Calculated properties

Pb4SSeTe2 [Pm, #6] by MACE-MPA-0 (machine-learned potential) => volume 33 Å³ per atom
Ti2AgCu [P4mm] by PBE => density of states within about 0.4 eV of the Fermi level 0.638 states/eV per atom
SnO2, sheet, two layers, turned 180°, O over O by PBEsol => calculated smallest direct gap 2.824 eV
Ru2Cu [P-3m1, #164] by PBEsol => formation energy 0.2 eV per atom
Y2Fe2CuNi6Pt [P-6m2, #187], superlattice with a 1 + 1 repeat by PBEsol => formation energy -0.3 eV per atom
BaCaNCl [R3m, #160] by PBE => density 4.027 g/cm³, mean distance to the nearest neighbour 2.686 Å, lattice constant a 3.862 Å, lattice constant c 21.73 Å
TaNbMo2As4 [Pm, #6], superlattice with a 1 + 1 repeat by PET-MAD-S 1.6 (machine-learned potential) => volume 17 Å³ per atom
YScIn [P3m1, #156], superlattice with a 2 + 2 repeat by SevenNet-0 (machine-learned potential) => bulk modulus 56 GPa
face-centered cubic palladium by r2SCAN (remark: doubtful) => density of states within about 0.4 eV of the Fermi level 1.594 states/eV per atom
NbWRe2P4 [Pmm2, #25], superlattice with a 2 + 2 repeat by PBEsol => formation energy -0.5 eV per atom
PdPtGeSi [Pm, #6], superlattice with a 1 + 1 repeat by r2SCAN => density of states within about 0.4 eV of the Fermi level 0.263 states/eV per atom
WS2, sheet, two layers, parallel, S over W by rev-vdW-DF2 (remark: doubtful) => electron affinity 4.1 eV